Simulation summary

When HfZr2S6 (P-3m1) (+0.75% shear strain between [1-100] and [11-20]) is calculated with optB88-vdW, the calculated band gap is 0.9 eV.